Computed values

Compound  Symmetry  Case  Method  Remark  Result
Ru on the Ni site at the Σ3 (112)[1-10] symmetric tilt grain boundary of CsCl-type NiAl  -  number of solute atoms per unit GB area = 4.98 nm⁻²  r²SCAN  -  d_min(Ru-Al) 2.47 Å; d_min(Ru-Ni) 2.88 Å; Bader charge on the ruthenium solute -3.21 e; additional expansion perpendicular to the boundary plane vs. the clean boundary 0.09 Å
RuAl (ruthenium monoaluminide)  Pm-3m, cubic  under (001)[100] shear, all other stress components relaxed  r²SCAN  past the first instability in r2SCAN  minimum Ru–Al distance at maximum stress among atoms that are neighbors in the unstrained crystal 2.42 Å; max. Ru-Al interatomic distance at max. stress (zero-strain neighbor list) 2.88 Å; shortest interatomic distance d(Ru–Ru) at the highest stress for pairs that were neighbours before straining 2.91 Å; length of the longest original Ru–Ru bond at the stress maximum 3.16 Å; shortest interatomic distance d(Al–Al) at the highest stress for pairs that were neighbours before straining 2.91 Å; length of the longest original Al–Al bond at the stress maximum 3.16 Å